Calculated properties

crystal & case & method & remark & result \\
\hline
amorphous SiO2 with 4.1 OH per nm² & reaction O-[C3H9Si]* + Si(OH)(OtBu)3 → O-Si(OtBu)3* + [C3H9Si]OH (Si(OH)(OtBu)3 = tris(tert-butoxy)(hydroxy)silane) at a full inhibitor layer of (dimethylamino)trimethylsilane (bound by SiMe3(NMe2) + H* → SiC3H9* + C2H7N; 2.8 per nm²), 1.45 nm² cell, gas at 10 Pa & transition-state theory on ωB97M-V//r²SCAN+rVV10 & not checked against measurements; from a constrained structure, not a true saddle; one patch of a glass that a learned potential made; the final products' energy is unknown; the slab has a lower form; with estimated vibrations & log10 of the site-normalized net reaction rate in s⁻¹ at 150 °C, with competing channels neglected -33.7; log10 of the site-normalized net reaction rate in s⁻¹ at 250 °C, with competing channels neglected -27.9; log10 of the site-normalized net reaction rate in s⁻¹ at 350 °C, with competing channels neglected -23.9 \\
pristine (100) surface of TiN & reaction Ru(PhEt)(Et-chd) → Ru(PhEt)* + Et-chd* (Ru(PhEt)(Et-chd) = (1-ethyl-1,4-cyclohexadiene)(ethylbenzene)ruthenium) at a full inhibitor layer of trimethoxy(propyl)silane (bound by Si(nPr)(OMe)3 → SiC5H13O2* + CH3O*; 1.7 per nm²), less one molecule per cell,, 1.78 nm² cell, gas at 10 Pa & transition-state theory on optB88-vdW//r²SCAN+rVV10 & not checked against measurements; a by-product's leaving isn't counted; from a constrained structure, not a true saddle; the top may be a constrained point on the way into the layer; with estimated vibrations & log10 of the site-normalized net reaction rate in s⁻¹ at 150 °C, with competing channels neglected -0.1; log10 of the site-normalized net reaction rate in s⁻¹ at 250 °C, with competing channels neglected -0.2; log10 of the site-normalized net reaction rate in s⁻¹ at 350 °C, with competing channels neglected -0.3 \\
clean Ru(0001) surface & reaction [C4H9S]* + RuCpEt(CO)2 → [C4H9S]Ru(C5H5)Et(CO)* + CO (RuCpEt(CO)2 = dicarbonyl(cyclopentadienyl)(ethyl)ruthenium) at a full inhibitor layer of butanethiol (bound by BuSH → C4H9S* + ½ H2; 5.7 per nm²), less one molecule per cell,, 1.57 nm² cell, gas at 10 Pa & transition-state theory on rev-vdW-DF2//r²SCAN+rVV10 & not checked against measurements; from a constrained structure, not a true saddle; the final products' energy is unknown; with estimated vibrations & log10 of the site-normalized net reaction rate in s⁻¹ at 150 °C, with competing channels neglected -31.7; log10 of the site-normalized net reaction rate in s⁻¹ at 250 °C, with competing channels neglected -26.2; log10 of the site-normalized net reaction rate in s⁻¹ at 350 °C, with competing channels neglected -22.5 \\
bare Co(0001) & reaction Ru(acac)3 → C15H20O6Ru* + H* (by C-H scission; Ru(acac)3 = tris(acetylacetonato)ruthenium), 1.47 nm² cell, gas at 10 Pa & transition-state theory on rev-vdW-DF2//r²SCAN+rVV10 & this method missed its lab check on sticking probabilities; a higher saddle may lie on the way; assumes that the H is carried off; crowded by its periodic images; the adsorbed molecule has a nearly broken bond; with estimated vibrations & log10 of the site-normalized net reaction rate in s⁻¹ at 150 °C, with competing channels neglected 1.2; log10 of the site-normalized net reaction rate in s⁻¹ at 250 °C, with competing channels neglected 3.2; log10 of the site-normalized net reaction rate in s⁻¹ at 350 °C, with competing channels neglected 3.9; log10 of the site-normalized net reaction rate in s⁻¹ at 450 °C, with competing channels neglected 3.6 \\
hydroxylated monoclinic ZrO2(-111), with 4.5 bridging OH per nm², carrying the product of Ru(C6H6)(chd) → Ru(C6H6)* + chd & reaction Ru(C6H6)* + H2 → Ru(H2)* + C6H6 (with the co-reactant's H-H bond parted), 1.33 nm² cell, gas at 10 Pa & transition-state theory on optB88-vdW//r²SCAN+rVV10 & not checked against measurements; a lower path may exist; the adsorbed product is no minimum & log10 of the site-normalized net reaction rate in s⁻¹ at 150 °C, with competing channels neglected -10.7; log10 of the site-normalized net reaction rate in s⁻¹ at 250 °C, with competing channels neglected -7.4; log10 of the site-normalized net reaction rate in s⁻¹ at 350 °C, with competing channels neglected -5.3; log10 of the site-normalized net reaction rate in s⁻¹ at 450 °C, with competing channels neglected -3.7 \\
OH-terminated amorphous HfO2 (6.7 OH nm⁻²) & reaction O-H* + Mo(NMe2)4 → O-Mo(NMe2)3* + HNMe2 (Mo(NMe2)4 = tetrakis(dimethylamido)molybdenum), 1.19 nm² cell, gas at 10 Pa & transition-state theory on rev-vdW-DF2//r²SCAN+rVV10 & this method missed its lab check on sticking probabilities; a spin crossing wasn't calculated; a structure isn't fully relaxed; its electronic state is in doubt; one patch of a glass that a learned potential made; the path was followed in a higher electronic state & log10 of the site-normalized net reaction rate in s⁻¹ at 150 °C, with competing channels neglected 3.2; log10 of the site-normalized net reaction rate in s⁻¹ at 250 °C, with competing channels neglected 1.4; log10 of the site-normalized net reaction rate in s⁻¹ at 350 °C, with competing channels neglected 0.2; log10 of the site-normalized net reaction rate in s⁻¹ at 450 °C, with competing channels neglected -0.7 \\
clean Cu(100) surface & reaction C4H9S* → C4H9* + S* at a full inhibitor layer of butanethiol (bound by BuSH → C4H9S* + ½ H2; 5.9 per nm²), 1.01 nm² cell & transition-state theory on r²SCAN+rVV10 & this method missed its lab check on layers' densities and losses; the loss may only thin the layer; the product can fall back, so it assumes a further step that takes 1 s; the products may lie far above their lowest places; with estimated vibrations & log10 of the site-normalized net reaction rate in s⁻¹ at 150 °C, with competing channels neglected -2.5; log10 of the site-normalized net reaction rate in s⁻¹ at 250 °C, with competing channels neglected -2.1; log10 of the site-normalized net reaction rate in s⁻¹ at 350 °C, with competing channels neglected -1.7; log10 of the site-normalized net reaction rate in s⁻¹ at 450 °C, with competing channels neglected -1.5 \\
bare W(110) & reaction CH3S* → CH3* + S* at a full inhibitor layer of methanethiol (bound by MeSH → CH3S* + ½ H2; 8.1 per nm²), 1.48 nm² cell & transition-state theory on optB88-vdW//r²SCAN+rVV10 & r2SCAN+rVV10 missed its lab check on layers' densities and losses; a higher saddle may lie on the way; other bonds change too; the product can fall back, so it assumes a further step that takes 1 s; the products may lie far above their lowest places; with estimated vibrations & log10 of the site-normalized net reaction rate in s⁻¹ at 150 °C, with competing channels neglected -2.3; log10 of the site-normalized net reaction rate in s⁻¹ at 250 °C, with competing channels neglected -1.9; log10 of the site-normalized net reaction rate in s⁻¹ at 350 °C, with competing channels neglected -1.7; log10 of the site-normalized net reaction rate in s⁻¹ at 450 °C, with competing channels neglected -1.5 \\